DFT results

a-InGaO (In:Ga = 1:5), Ga atom (bonded to 4 O at 1.81 to 1.90 Å), defect-free, quenched sample 2 by LAK on r2SCAN geometries (remark: such values missed their lab check; a learned potential made the glass) → quadrupole coupling C_Q of ⁷¹Ga 10.8 MHz
Ti(cyclo[CCHCHCHCH])Cl3 adsorbed on Al-terminated Al3Ti(110) by rev-vdW-DF2 → net Bader charge on the adsorbate -2.24 e, work function change on adsorption (one adsorbate per 1.4 nm²) 0.25 eV, highest harmonic wavenumber of the adsorbate 3126 cm-1
dissociative electron attachment to gas-phase SnCl3(OH) producing SnCl3⁻ and OH by r2SCAN-D4//ωB97X-D3(BJ) (remark: not checked against measurements) → thermochemical threshold energy at 0 K -0.54 eV
free-standing ZrO2 slab (parent phase: polar orthorhombic Pca21, orientation: (110), cation layers: 8), polar axis c, with 3 × (O added as a peroxide) on each face per 37 Å² cell by r2SCAN+rVV10 (remark: not checked against measurements) → polar displacement in the film's middle as a share of the bulk's (along the bulk's direction) 95 %, polar displacement of the cations relative to the anions in the film's middle (in-plane magnitude) 0.274 Å, polar displacement of the cations relative to the anions in the film's middle (out-of-plane magnitude) 0.000 Å
bond-breaking step SiH4* → SiH3* + hydrogen adatom on molybdenum (110) with a preadsorbed (CH3)3CN density of 2.9 nm⁻², 1.75 nm² cell by harmonic transition-state theory on optB88-vdW//rev-vdW-DF2 (remark: the same calculation in rev-vdW-DF2 missed its lab check on clean surfaces' barriers; it may split as it lands) → log10 of the forward rate constant in s⁻¹ (200 °C) 11.2, log10 of the forward rate constant in s⁻¹ (300 °C) 11.5, log10 of the forward rate constant in s⁻¹ (400 °C) 11.7
TiC [Fm-3m], Ag-on-C substitution (Ag_C) by RPBE on r2SCAN geometries (remark: not checked against measurements) → solution energy (against bulk Ag and diamond) 4.96 eV
amorphous In-Ga-Zn-O (In:Ga:Zn = 3:2:1), In atom (bonded to 5 O; 2.87 Å from the defect) at interstitial H (charge +1; as a hydroxyl; nearest metals Ga at 2.4 Å, In at 2.6 Å, In at 2.9 Å, In at 2.9 Å and In at 3.1 Å) by LAK on r2SCAN geometries (remark: such values missed their lab check, which had only other elements; a learned potential made the glass; includes a lasting rearrangement of the glass) → quadrupole coupling C_Q of ¹¹⁵In -285 MHz
Al3Lu [Pm-3m], Al on the Lu site (Al_Lu) by PBEsol + defect scattering theory (remark: not checked against measurements) → residual resistivity in the dilute limit 10.7 μΩ cm per at.%